crystal; symmetry; case; method; remark; result
dissociation of RuCl(CO)⁻ into Ru(CO)⁻ and Cl in the gas phase; -; -; ωB97M-V//ωB97X-D3(BJ); "not checked against measurements; unsure, as CCSD(T) disagrees"; energy change on dissociation at 0 K 5.08 eV
Mg and Si co-doped wurtzite AlN (8.33% and 8.33% of cation sites, respectively); -; stress-free, one Al40Mg4Si4N48 SQS, most favourable unconstrained ferroelectric reversal path identified in a cell of 48 f.u.; r2SCAN+rVV10; -; "volume per cation at the transition state 21.26 Å3; ratio of lattice constants c/a at the transition state 1.620; computed band gap (at the transition state) 3.80 eV"
amorphous Ta2O5 film surface with an areal OH density of 4.7/nm²; -; "reaction O-H* + HfCl4 → O-HfCl3* + HCl at a full inhibitor layer of bis(dimethylamino)dimethylsilane (bound by SiMe2(NMe2)2 + H* → SiC4H12N* + C2H7N; 3.1 per nm²), cell footprint 1.27 nm²"; ωB97M-V//r2SCAN+rVV10; "not checked against measurements; one patch of a glass that a learned potential made; the separated products may be too high; the slab has a lower form"; reaction energy from the separated reactants to the separated products 0.53 eV
HgIn; R-3m; r2SCAN-optimized geometry; r2SCAN + SOC + Boltzmann transport with a constant relaxation time; the same calculation in r2SCAN missed its lab check on Hall coefficients for a constant mean free path; "weak-field ordinary Hall coefficient at 295 K with the magnetic field along the a axis -0.464 ×10⁻¹⁰ m³/C; RH (ordinary, B → 0, B ∥ c, T = 295 K, negative if electron-like) -0.303 ×10⁻¹⁰ m³/C; direction-averaged initial slope dρ_H/dB of the ordinary Hall resistivity at 295 K (negative if electron-like) -0.410 ×10⁻¹⁰ m³/C"
gaseous NiMe; -; name: methylnickel; binary-encounter-Bethe (BEB) theory on Hartree-Fock orbitals with an ωB97M-V threshold; "not checked against measurements; Hartree-Fock's electronic state may differ from DFT's"; "maximum total electron-impact ionization cross section 6.27 Å²; electron energy at which the ionization cross section peaks 72 eV"
an isolated pair of neutral Si and Sn atoms; -; lowest electronic state found, positive if the Sn end is positive; scalar-relativistic r2SCAN; -; "dipole moment at a separation of 0.7 Å -1.19 D; dipole moment at a separation of 0.8 Å -0.14 D; dipole moment at a separation of 0.9 Å 0.02 D; dipole moment at a separation of 1 Å 0.04 D; dipole moment at a separation of 1.1 Å 0.07 D; dipole moment at a separation of 1.2 Å 0.14 D"
the reaction SiCl2F2* → SiCl2F* + F* on Si-terminated C49-TiSi2(021) (axes a < c < b); -; -; optB88-vdW//rev-vdW-DF2; the same calculation in rev-vdW-DF2 missed its lab check; "forward activation barrier from the adsorbed reactant 0.85 eV; transition-state energy relative to the gas-phase reactant 0.46 eV"
Ge(100)-2×1 with the dangling bond of every dimer atom saturated by one H; -; "etch step (*Ge)GeF3 + HF(g) + H2O(g) → *GeH + GeF4(g) + H2O(g) (HF breaking the last Ge-Ge back bond, with H2O as the proton's relay; once the site has reacted with 2 HF), computational cell spanning 1.28 nm² in the surface plane"; HSE06-D3(BJ)//r2SCAN+rVV10; "its k-points omit Γ, so the gap may be too wide; may include the relief of strain in an etched pit"; "computed post-step slab gap (thin slab, incl. surface states, free of gaseous products) 1.88 eV; E_HOMO − E_vac of the slab (after the step, any gaseous product desorbed) -5.14 eV; lowest unoccupied eigenvalue of the reacted slab, referenced to the vacuum level, with no gas-phase products present -3.26 eV"
non-crystalline InGaZnO4; -; "O atom (bonded to 2 In and 1 Zn; 3.38 Å from the defect) at an O vacancy (charge 0; the missing O was bonded to 1 In, 1 Ga and 1 Zn; nearest metals In at 1.8 Å, Zn at 1.9 Å, Ga at 2.3 Å, In at 2.9 Å and In at 3.5 Å)"; DFT-r2SCAN; "not checked against measurements; a learned potential made the glass; with the core hole its sign may differ"; "ΔEB(O 1s, initial state) with respect to the pristine-film O average -0.46 eV; initial-state contribution to the O 1s binding energy shift, referenced to the same atom with no defect present 0.06 eV"
gas-phase reaction RuOF2 → RuOF + F; -; -; RPBE//PBE0-D3(BJ); "not checked against measurements; a ground state's spin is unsure"; ΔrH(298 K) 428.2 kJ mol⁻¹
amorphous oxide with a metal composition of In:Ga:Zn = 4:1:1; -; "In atom (bonded to 6 O; 3.87 Å from the defect) at an O vacancy (charge +2; the missing O was bonded to 2 In and 2 Zn; nearest metals In at 2.0 Å, Zn at 2.4 Å, In at 2.7 Å, Zn at 2.8 Å and In at 3.4 Å)"; HSE06 on r2SCAN geometries; "such values missed their lab check, which had only other elements; a learned potential made the glass; includes a lasting rearrangement of the glass"; indium-115 quadrupolar coupling C_Q 120 MHz
isolated system of one neutral niobium atom and one neutral xenon atom; -; lowest potential curve found, separated-atom asymptote set to zero; scalar-relativistic ωB97M-V; not checked against measurements; "interaction energy at a separation of 1.4 Å 62.67 eV; interaction energy at a separation of 1.5 Å 43.01 eV; interaction energy at a separation of 1.6 Å 29.63 eV; interaction energy at a separation of 1.8 Å 14.15 eV; interaction energy at a separation of 2 Å 6.554 eV; interaction energy at a separation of 2.2 Å 2.806 eV"
ZnTe (zinc telluride); F-43m; substitutional Hg on the Zn site at the (111) intrinsic stacking fault, charge state 0; HSE06 on r2SCAN geometries; not checked against measurements; ΔE_seg (site adjacent to the fault plane, nearest position, negative = segregation favored) -0.010 eV
gas-phase reaction between MoOCl4 and atomic H yielding MoOCl3 and HCl by abstraction; -; -; transition-state theory with Eckart tunneling on PBE0-D3(BJ)//ωB97X-D3(BJ); not checked against measurements; "log₁₀ of the rate coefficient in cm³ molecule⁻¹ s⁻¹ at 100 °C in the high-pressure limit -9.5; log₁₀ of the rate coefficient in cm³ molecule⁻¹ s⁻¹ at 200 °C in the high-pressure limit -9.5; log₁₀ of the rate coefficient in cm³ molecule⁻¹ s⁻¹ at 300 °C in the high-pressure limit -9.6; log₁₀ of the rate coefficient in cm³ molecule⁻¹ s⁻¹ at 400 °C in the high-pressure limit -9.5"
SiO2(101) (α-cristobalite, 4.9 single silanols/nm²); -; band of the O-H stretch of OH bonded to Hf and Zr (one mode per cell) at the reacting site after the step Hf-O-H* + ZrCl4 → Hf-O-ZrCl3* + HCl (earlier: HfCl4 binds at O-H and loses Cl as HCl, then H2O replaces the grafted group's Cl with OH, releasing HCl (three times)), cell covering 1.6 square nanometres; r2SCAN+rVV10; "such values missed their lab check in r2SCAN+rVV10; the product may have lower forms"; "vibrational frequency in the harmonic approximation 3797 cm^-1; anharmonic wavenumber estimated from a Morse potential 3610 cm^-1; ω_harm (D in place of H) 2765 cm^-1"
AlSb (aluminum antimonide); -; C_Sb center, charge state -1; r2SCAN + T-matrix; "not checked against measurements; the defect's scattering is probably a little low; a weak resonance can come from the cell's size"; phonon-scattering resonance frequency f_res 3.2 THz
isolated system of one neutral oxygen atom and one neutral magnesium atom; -; lowest of the calculated electronic states; scalar-relativistic r2SCAN; -; "ΔE from the lowest to the next-lowest electronic configuration found at R = 1.3 Å 0.82 eV; ΔE from the lowest to the next-lowest electronic configuration found at R = 1.4 Å 0.91 eV; ΔE from the lowest to the next-lowest electronic configuration found at R = 1.5 Å 0.94 eV"
gas-phase reaction LaCl3(CO) → LaCl3 + CO; -; -; a collision-limit estimate on CCSD(T)//PBE0-D3(BJ); not checked against measurements; "log10 of the upper limit to the high-pressure-limit rate constant (s⁻¹) at 200 °C 12.0; log10 of the upper limit to the high-pressure-limit rate constant (s⁻¹) at 300 °C 12.9"
antipolar orthorhombic (Pbca) HfO2 with Sn on 3.12% of the cation sites and uncompensated vacancies on 1.56% of the O sites; -; stress-free, one quasi-random Hf31SnO63 cell; DFT-PBEsol; not checked against measurements; computed band gap (counting any defect levels) 2.68 eV
coherent epitaxial Ti film on Nb(110); -; -; r2SCAN+rVV10; this method missed its lab check on wetting; "ΔEf (ML 1) per atom vs. unstrained bulk metal, negative for wetting -0.16 eV; energy per atom to add ML 2, referenced to strain-free bulk metal 0.03 eV; energy per atom to add ML 3, referenced to strain-free bulk metal 0.08 eV; areal energy cost of depositing the first monolayer from the bulk metal (negative if favorable) -0.34 J/m2; cohesive energy per atom of the first monolayer on the substrate, including film–substrate bonding, vs. free atoms (positive = bound) 5.04 eV; energy per atom to bury the first monolayer beneath the top substrate layer 0.25 eV"
the reaction Ni(dmap)2(g) + 3 SiH2Cl2(g) → NiSi2(s) + CH3N(CH3)CH2C(CH3)O(g) + CH3NCH2(g) + SiCl2(g) + 3/2 C2H2(g) + 5/2 H2(g) + 4 HCl(g) + H2O(g); -; dmap: 1-dimethylamino-2-propoxide; r2SCAN+rVV10//rev-vdW-DF2; this method missed its lab check, putting depositions too far uphill; "reaction energy (electronic) 9.78 eV; thermodynamic driving force as ΔG of reaction at 200 °C, each gas at 1 bar 3.09 eV; thermodynamic driving force as ΔG of reaction at 300 °C, each gas at 1 bar 1.87 eV; thermodynamic driving force as ΔG of reaction at 400 °C, each gas at 1 bar 0.65 eV"
elementary step CHCHCHCHCCH* → CHCHCH* + CHCCH* on Si-terminated PtSi(011) (b < a < c setting); -; -; r2SCAN+rVV10//rev-vdW-DF2; the same calculation in rev-vdW-DF2 missed its lab check; forward activation barrier from the adsorbed reactant 1.52 eV
bare Rh(111); -; "Si atom (in C2H6ClSi; bonded to 2 C and Cl, and to Rh of the surface) of reacted SiMe2Cl2 (split into C2H6ClSi (on Rh) and Cl (on Rh)), coverage 1.01 per nm²"; r2SCAN ΔSCF on r2SCAN+rVV10 geometries; "not checked against measurements; other products may be lower"; "core-level Si 2p3/2 binding-energy shift (relative to Si bonded to 2 C and 2 Cl in gaseous SiMe2Cl2, after adding the adsorbate-free surface's work function) -2.97 eV; initial-state part of the Si 2p3/2 shift (relative to Si bonded to 2 C and 2 Cl in gaseous SiMe2Cl2, after adding the adsorbate-free surface's work function) -0.26 eV; final-state (screening) part of the Si 2p3/2 shift (relative to Si bonded to 2 C and 2 Cl in gaseous SiMe2Cl2, after adding the adsorbate-free surface's work function) -2.71 eV"
homogeneous gas reaction in which MoF6 and AlH(CH3)2 swap ligands to yield MoHF5 and Al(CH3)2F; -; -; ωB97X-D3(BJ); -; "entropy of the singlet transition state for step 2 of 2 relative to the separated reactants at 298 K and 1 bar -169.8 J/(mol K); zero-point part of the activation enthalpy with respect to the separated reactants in step 2 of the 2-step singlet mechanism 12.9 kJ mol⁻¹"